With r2SCAN+rVV10, we obtain for tetragonal Cl6Cs2HgPd in #139 an EFG tensor eigenvalue Vzz for Cs of -0.59 ×10²¹ V/m², an asymmetry parameter of the electric field gradient at Cs of 0.00, a magnitude of the Cs quadrupole coupling constant of 0.049 MHz and a maximum cesium nuclear quadrupole resonance (NQR) frequency of 0.011 MHz.

With r2SCAN+U, we obtain for rhombohedral BaF6Mn in #166 an EFG tensor eigenvalue Vzz for Ba of 1.38 ×10²¹ V/m², an asymmetry parameter of the electric field gradient at Ba of 0.00, a magnitude of the Ba quadrupole coupling constant of 7.85 MHz, a maximum barium nuclear quadrupole resonance (NQR) frequency of 3.92 MHz, an EFG tensor eigenvalue Vzz for Mn of -0.39 ×10²¹ V/m² and an asymmetry parameter of the electric field gradient at Mn of 0.00.

With r²SCAN, we obtain for orthorhombic B3Ba4KO9 in #40 an EFG tensor eigenvalue Vzz for K of 0.72 ×10²¹ V/m², an asymmetry parameter of the electric field gradient at K of 0.47, a magnitude of the K quadrupole coupling constant of 1.06 MHz and a maximum potassium nuclear quadrupole resonance (NQR) frequency of 0.547 MHz.

With r²SCAN, we obtain for tetragonal La3MgSn12 in #123 an EFG tensor eigenvalue Vzz for Mg of -0.10 ×10²¹ V/m², an asymmetry parameter of the electric field gradient at Mg of 0.00, a magnitude of the Mg quadrupole coupling constant of 0.492 MHz and a maximum magnesium nuclear quadrupole resonance (NQR) frequency of 0.148 MHz.

Calculations on rhombohedral Ir2RuSc4 in #166 with r²SCAN yield an EFG tensor eigenvalue Vzz for Ru of 1.04 ×10²¹ V/m², an asymmetry parameter of the electric field gradient at Ru of 0.00, a magnitude of the Ru quadrupole coupling constant of 11.5 MHz and a maximum ruthenium nuclear quadrupole resonance (NQR) frequency of 3.46 MHz.

With r²SCAN, we obtain for tetragonal FeHfRh4Zn2 in #123 an EFG tensor eigenvalue Vzz for Rh of -2.10 ×10²¹ V/m² and an asymmetry parameter of the electric field gradient at Rh of 0.18.

Calculations on hexagonal BiCsNaRb in #186 with r2SCAN+rVV10 yield an EFG tensor eigenvalue Vzz for Cs of -3.08 ×10²¹ V/m², an asymmetry parameter of the electric field gradient at Cs of 0.00, a magnitude of the Cs quadrupole coupling constant of 0.256 MHz, a maximum cesium nuclear quadrupole resonance (NQR) frequency of 0.055 MHz, an EFG tensor eigenvalue Vzz for Rb of -0.62 ×10²¹ V/m² and an asymmetry parameter of the electric field gradient at Rb of 0.00.

With r²SCAN, we obtain for orthorhombic AgZn14Zr in #38 an EFG tensor eigenvalue Vzz for Zr of 2.37 ×10²¹ V/m², an asymmetry parameter of the electric field gradient at Zr of 0.10, a magnitude of the Zr quadrupole coupling constant of 10.1 MHz, a maximum zirconium nuclear quadrupole resonance (NQR) frequency of 3.02 MHz, an EFG tensor eigenvalue Vzz for Ag of -6.66 ×10²¹ V/m² and an asymmetry parameter of the electric field gradient at Ag of 0.04.

With r2SCAN+U, we obtain for monoclinic CoO5Rb6Zn in #8 an EFG tensor eigenvalue Vzz for Zn of 20.4 ×10²¹ V/m², an asymmetry parameter of the electric field gradient at Zn of 0.13, a magnitude of the Zn quadrupole coupling constant of 60.3 MHz, a maximum zinc nuclear quadrupole resonance (NQR) frequency of 18.0 MHz, an EFG tensor eigenvalue Vzz for Co of 4.99 ×10²¹ V/m² and an asymmetry parameter of the electric field gradient at Co of 0.66.

With r²SCAN, we obtain for cubic perovskite CaCsF3 in #221 an EFG tensor eigenvalue Vzz for Cs of 0.00 ×10²¹ V/m², an EFG tensor eigenvalue Vzz for Ca of 0.00 ×10²¹ V/m², an EFG tensor eigenvalue Vzz for F of 1.25 ×10²¹ V/m² and an asymmetry parameter of the electric field gradient at F of 0.00.

With r²SCAN, we obtain for orthorhombic La4NiPd3 in #25 an EFG tensor eigenvalue Vzz for Ni of -2.65 ×10²¹ V/m², an asymmetry parameter of the electric field gradient at Ni of 0.26, a magnitude of the Ni quadrupole coupling constant of 10.4 MHz and a maximum nickel nuclear quadrupole resonance (NQR) frequency of 5.25 MHz.

With r²SCAN, we obtain for monoclinic Ga4La3Sc2 in #12 an EFG tensor eigenvalue Vzz for Sc of -1.76 ×10²¹ V/m², an asymmetry parameter of the electric field gradient at Sc of 0.54, a magnitude of the Sc quadrupole coupling constant of 9.36 MHz and a maximum scandium nuclear quadrupole resonance (NQR) frequency of 1.94 MHz.

Calculations on orthorhombic CrRb2S4Zn in #70 with r2SCAN+rVV10 yield an EFG tensor eigenvalue Vzz for Rb of 3.87 ×10²¹ V/m², an asymmetry parameter of the electric field gradient at Rb of 0.47, a magnitude of the Rb quadrupole coupling constant of 12.5 MHz, a maximum rubidium nuclear quadrupole resonance (NQR) frequency of 6.47 MHz, an EFG tensor eigenvalue Vzz for Zn of -2.62 ×10²¹ V/m² and an asymmetry parameter of the electric field gradient at Zn of 0.31.

With r2SCAN+U, we obtain for SrCu4TiO(PO4)4 in P4212 an EFG tensor eigenvalue Vzz for P of 1.78 ×10²¹ V/m² and an asymmetry parameter of the electric field gradient at P of 0.64.

Calculations on monoclinic Ca3IrSr in #12 with r²SCAN yield an EFG tensor eigenvalue Vzz for Sr of -4.12 ×10²¹ V/m², an asymmetry parameter of the electric field gradient at Sr of 0.04, a magnitude of the Sr quadrupole coupling constant of 30.4 MHz and a maximum strontium nuclear quadrupole resonance (NQR) frequency of 5.06 MHz.

Calculations on orthorhombic AlBa3InSi2 in #44 with r²SCAN yield an EFG tensor eigenvalue Vzz for In of -6.10 ×10²¹ V/m², an asymmetry parameter of the electric field gradient at In of 0.85, a magnitude of the In quadrupole coupling constant of 114 MHz, a maximum indium nuclear quadrupole resonance (NQR) frequency of 17.8 MHz, an EFG tensor eigenvalue Vzz for Al of 0.67 ×10²¹ V/m² and an asymmetry parameter of the electric field gradient at Al of 0.10.

Calculations on cubic Fe5Mo in #216 with r²SCAN yield an EFG tensor eigenvalue Vzz for Mo of 0.00 ×10²¹ V/m².

Calculations on Ag5ScSe4 in C2/m with r²SCAN yield an EFG tensor eigenvalue Vzz for Sc of 1.04 ×10²¹ V/m², an asymmetry parameter of the electric field gradient at Sc of 0.26, a magnitude of the Sc quadrupole coupling constant of 5.54 MHz and a maximum scandium nuclear quadrupole resonance (NQR) frequency of 1.18 MHz.

Calculations on ZrRh6Si4 in P-6m2 with r²SCAN yield an EFG tensor eigenvalue Vzz for Zr of -4.92 ×10²¹ V/m², an asymmetry parameter of the electric field gradient at Zr of 0.00, a magnitude of the Zr quadrupole coupling constant of 20.9 MHz and a maximum zirconium nuclear quadrupole resonance (NQR) frequency of 6.28 MHz.

With r²SCAN, we obtain for orthorhombic Ga4NiY in #63 an EFG tensor eigenvalue Vzz for Y of 4.67 ×10²¹ V/m², an asymmetry parameter of the electric field gradient at Y of 0.12, an EFG tensor eigenvalue Vzz for Ni of -1.70 ×10²¹ V/m², an asymmetry parameter of the electric field gradient at Ni of 0.26, a magnitude of the Ni quadrupole coupling constant of 6.67 MHz and a maximum nickel nuclear quadrupole resonance (NQR) frequency of 3.37 MHz.

Calculations on Rb2KTl3Cl6 in C2/m with r2SCAN+rVV10 yield an EFG tensor eigenvalue Vzz for Rb of -0.56 ×10²¹ V/m², an asymmetry parameter of the electric field gradient at Rb of 0.26, a magnitude of the Rb quadrupole coupling constant of 1.82 MHz, a maximum rubidium nuclear quadrupole resonance (NQR) frequency of 0.920 MHz, an EFG tensor eigenvalue Vzz for K of -0.50 ×10²¹ V/m² and an asymmetry parameter of the electric field gradient at K of 0.54.

With r²SCAN, we obtain for BaCoZnGa2 in P4/mmm an EFG tensor eigenvalue Vzz for Ba of -0.53 ×10²¹ V/m², an asymmetry parameter of the electric field gradient at Ba of 0.00, a magnitude of the Ba quadrupole coupling constant of 3.02 MHz, a maximum barium nuclear quadrupole resonance (NQR) frequency of 1.51 MHz, an EFG tensor eigenvalue Vzz for Co of -1.84 ×10²¹ V/m² and an asymmetry parameter of the electric field gradient at Co of 0.00.

With r²SCAN, we obtain for tetragonal Ni2PdTi3 in #123 an EFG tensor eigenvalue Vzz for Ni of -1.11 ×10²¹ V/m², an asymmetry parameter of the electric field gradient at Ni of 0.00, a magnitude of the Ni quadrupole coupling constant of 4.34 MHz, a maximum nickel nuclear quadrupole resonance (NQR) frequency of 2.17 MHz, an EFG tensor eigenvalue Vzz for Pd of 0.97 ×10²¹ V/m² and an asymmetry parameter of the electric field gradient at Pd of 0.00.

Calculations on orthorhombic Ba2MgTe5U in #36 with r2SCAN+rVV10 yield an EFG tensor eigenvalue Vzz for Mg of 1.58 ×10²¹ V/m², an asymmetry parameter of the electric field gradient at Mg of 0.54, a magnitude of the Mg quadrupole coupling constant of 7.59 MHz and a maximum magnesium nuclear quadrupole resonance (NQR) frequency of 2.17 MHz.